DFT results

r²SCAN molecular dynamics run on reconstructed bare β-Si3N4(0001), one impact of a neutral 15 eV Ar atom, incident along the normal, on a line that passes 1.78 Å from N 0.8 Å below the top and 0.46 Å from Si 1.9 Å below the top, slab at 0 K (remark: not checked against measurements; one trajectory, not a mean) finished: E_kin(reflected Ar) = 4.18 eV, final-to-initial energy ratio of scattered Ar = 27.8 %, exit angle of the scattered Ar from the surface normal = 13 °, angular deflection of the scattered argon from its initial direction = 167 °